First-principles data

monoclinic zinc tungstate (ZnWO4) in P2/c, No. 13, -0.75% axial strain in the [100] direction
functional: DFT (LDA)
E(ε) − E(0): 0.277 meV/atom
uniaxial stress σ (positive in tension): -1.152 GPa

trigonal ordered Mg0.25Zn0.75O in P3m1, No. 156, -1% (11-20) biaxial strain
functional: MACE-MPA-0 (machine-learned potential)
E(ε) − E(0): 1.341 meV/atom
average of the two in-plane principal stresses (tension taken as positive): -1.718 GPa

cubic LaAlO3 in Pm-3m, +3.38% shear strain between [001] and [110]
functional: WC
E(ε) − E(0): 6.323 meV/atom
shear stress σs: 5.565 GPa

monoclinic NiCo4Si10 in C2/m, No. 12, +1.6% axial strain in the [001] direction
functional: GFN1-xTB (tight binding)
E(ε) − E(0): 0.869 meV/atom
uniaxial stress σ (positive in tension): 1.170 GPa

hexagonal rubidium antimonide in P63/mmc, No. 194, uniaxial [1-100] strain of -4.5%, laterally clamped
functional: MACE-MPA-0 (machine-learned potential)
E(ε) − E(0): 5.812 meV/atom
uniaxial stress σ (positive in tension): -0.868 GPa

CdHgSSe in Pmm2, +3.6% biaxial strain in the (001) plane, other dimensions held
functional: DFT (r2SCAN)
E(ε) − E(0): 22.78 meV/atom
average of the two in-plane principal stresses (tension taken as positive): 3.559 GPa

monoclinic barium disulfide (BaS2) in C2/c, No. 15, +3% (001) biaxial strain
functional: WC
E(ε) − E(0): 8.447 meV/atom
average of the two in-plane principal stresses (tension taken as positive): 1.518 GPa

tetragonal BaTiO3 in P4mm, +0.5% uniaxial strain along [001]
functional: PET-OMAD-S (machine-learned potential)
E(ε) − E(0): 0.092 meV/atom
uniaxial stress σ (positive in tension): 0.437 GPa

tetragonal Ti2CaSrO6 in I-42m, No. 121, -1.2% (001) biaxial strain
functional: rigid-ion Morse (force field)
E(ε) − E(0): 2.753 meV/atom
average of the two in-plane principal stresses (tension taken as positive): -3.180 GPa

Tl3AsSe2S in Cm, -0.8% uniaxial strain along [001]
functional: DFT (LDA)
E(ε) − E(0): 0.154 meV/atom
uniaxial stress σ (positive in tension): -0.232 GPa

MgCu2 in I4/mmm, +3% uniaxial strain along [100], other dimensions held
functional: DFT (PBE)
remark: doubtful
E(ε) − E(0): 2.600 meV/atom

orthorhombic Ti4CN3 in Cmmm, No. 65, +0.8% axial strain in the [001] direction
functional: MACE-MPA-0 (machine-learned potential)
E(ε) − E(0): 0.874 meV/atom
uniaxial stress σ (positive in tension): 3.630 GPa

tetragonal Sn2ZnCdSb4 in I-4, No. 82, uniaxial [100] strain of -3%, laterally clamped
functional: DFT (PBE)
E(ε) − E(0): 5.728 meV/atom
uniaxial stress σ (positive in tension): -1.742 GPa

cubic PdPtSi in F-43m, No. 216, +3% (001) biaxial strain
functional: DFT (PBEsol)
remark: doubtful
E(ε) − E(0): 17.23 meV/atom

A7 antimony, +2% (0001) biaxial strain
functional: DFT (PBE)
E(ε) − E(0): 6.809 meV/atom
average of the two in-plane principal stresses (tension taken as positive): 1.728 GPa

cubic ZnTlY3P4 in P-43m, No. 215, +0.8% (001) biaxial strain
functional: PET-OMAD-S (machine-learned potential)
E(ε) − E(0): 0.735 meV/atom
average of the two in-plane principal stresses (tension taken as positive): 0.510 GPa

monoclinic Mn2LiO3 in C2/c, No. 15, +3% (100) biaxial strain
functional: MACE-MPA-0 (machine-learned potential)
remark: not the ground state
E(ε) − E(0): 10.51 meV/atom
average of the two in-plane principal stresses (tension taken as positive): 5.134 GPa

cubic AgNaO in F-43m, No. 216, -1% (001) biaxial strain
functional: DFT (PBEsol)
E(ε) − E(0): 1.556 meV/atom
average of the two in-plane principal stresses (tension taken as positive): -1.558 GPa

FeIrNi2 in Pmm2, +1.5% uniaxial strain along [010], other dimensions held
functional: MACE-MPA-0 (machine-learned potential)
E(ε) − E(0): 2.810 meV/atom
uniaxial stress σ (positive in tension): 4.826 GPa

W2Mo2S3Se5 in P3m1, -1.6% biaxial strain in the (0001) plane
functional: GFN1-xTB (tight binding)
E(ε) − E(0): 5.740 meV/atom
average of the two in-plane principal stresses (tension taken as positive): -3.211 GPa

monoclinic Zn3Cd4BeTe8 in Pm, No. 6, +2% (100) biaxial strain, out-of-plane dimension fixed
functional: DFT (LDA)
remark: doubtful
E(ε) − E(0): 8.078 meV/atom

willemite-II silicon nitride, uniaxial [111] strain of +1.5%, laterally clamped
functional: GFN1-xTB (tight binding)
E(ε) − E(0): 2.804 meV/atom
uniaxial stress σ (positive in tension): 5.678 GPa

orthorhombic Ga4CaBaO8 in Imm2, No. 44, +2% (001) biaxial strain
functional: PET-OMAD-S (machine-learned potential)
E(ε) − E(0): 5.079 meV/atom
average of the two in-plane principal stresses (tension taken as positive): 2.812 GPa

orthorhombic NbHf3O8 in Amm2, No. 38, -3% axial strain in the [010] direction
functional: DFT (r2SCAN)
remark: doubtful: it includes the strain energy of another functional's geometry
E(ε) − E(0): 10.70 meV/atom